[PBEsol] monoclinic Pb2BiNbO6 in C2/m, monoclinic: B0 = 124 GPa
[MACE-MPA-0 (machine-learned potential)] trigonal Au9CdIn2 in P-3m1, trigonal: B0 = 110 GPa
[PBEsol] BeCdZnTe2Se in C2: B0 = 54 GPa
[PBEsol] Nb3Ru6In2Ga in Immm: B0 = 240 GPa
[PBEsol] SnPbS4 in P21/c: B0 = 40 GPa
[rVV10] monoclinic PdGeSe4 in P2/m, monoclinic: B0 = 40 GPa
[PBEsol] tetragonal CsCdP in P4/nmm, tetragonal: B0 = 22 GPa
[PBEsol] monoclinic Ba2CN2Cl2 in C2/m, monoclinic: B0 = 40 GPa
[PBEsol] tetragonal BaRhSnGe2 in I4mm, tetragonal: B0 = 83 GPa
[HSE06] orthorhombic CuAuIn in Imma, orthorhombic: B0 = 83 GPa
[SevenNet-0 (machine-learned potential)] trigonal Li2TiF6 in P-31m, trigonal: B0 = 56 GPa
[PET-OMat-S (machine-learned potential)] Ga4AlP5 in Imm2: B0 = 76 GPa
[PET-OMAD-S (machine-learned potential)] tetragonal La2YSn in P4/mmm, tetragonal: B0 = 49 GPa
[PET-MAD-S 1.6 (machine-learned potential)] tetragonal K2CdSiTe4 in I-42m, tetragonal: B0 = 20 GPa
[PBEsol] cubic TiZr2Mo in Fm-3m, cubic: B0 = 131 GPa
[SevenNet-l3i5 (machine-learned potential)] TaNb2V2N5 in P3m1: B0 = 277 GPa
[PBEsol] rhombohedral LuZrPSe in R3m, rhombohedral: B0 = 108 GPa
[PBEsol] Mg2HgZnSe4 in R3m: B0 = 51 GPa
[MACE-MPA-0 (machine-learned potential)] cubic SrMgIn2 in Fm-3m, cubic: B0 = 31 GPa
[PET-OMat-S (machine-learned potential)] hexagonal MoTaAlC in P6_3mc, hexagonal: B0 = 177 GPa
[SevenNet-l3i5 (machine-learned potential)] rhombohedral FeZnSn2O6 in R3, rhombohedral: B0 = 129 GPa
[PET-OMat-S (machine-learned potential)] monoclinic SrCaMgS3 in C2/c, monoclinic: B0 = 57 GPa
[LDA] Sn3S5Se in R3: B0 = 41 GPa
[MACE-MPA-0 (machine-learned potential)] BaSrCa2O2S2 in P3m1: B0 = 46 GPa
[BEEF-vdW] trigonal ordered PtS1.5Te0.5 in P3m1, trigonal (remark: doubtful: it relaxed to a cell whose proportions differ from the given one's by over 8%): B0 = 21 GPa
[PET-OMat-S (machine-learned potential)] rhombohedral Sr2ZnAl in R3m, rhombohedral: B0 = 24 GPa
[PBEsol] cubic LuNi4Ga in F-43m, cubic: B0 = 165 GPa
[PBEsol] RbCd4P2As in R-3m: B0 = 43 GPa
[PET-OMAD-S+D3(BJ) (machine-learned potential)] orthorhombic ordered In0.8Ga0.2P in Imm2, orthorhombic: B0 = 73 GPa
[PET-OMAD-S (machine-learned potential)] trigonal Mg2HgP2 in P3m1, trigonal: B0 = 63 GPa
[AM05] hexagonal CsAlSi in P-6m2, hexagonal: B0 = 32 GPa
[PET-MAD-S 1.6 (machine-learned potential)] hexagonal CaMoN2 in P6_3/mmc, hexagonal: B0 = 220 GPa